Calculations on monoclinic MgYB<sub>5</sub>O<sub>10</sub> (space group P2<sub>1</sub>/c) with r²SCAN yield an enthalpy of formation of -2.91 eV/atom.

With r²SCAN, we obtain for orthorhombic RhCrAs<sub>2</sub> (space group Pmn2<sub>1</sub>) a modulus of rigidity of 65.8 GPa, a Young's modulus (Y) of 169 GPa, a Poisson's ratio of 0.28, a D<sub>calc</sub> of 8.02 g/cm3, a bulk modulus of elasticity of 131 GPa and an A^U of 0.24.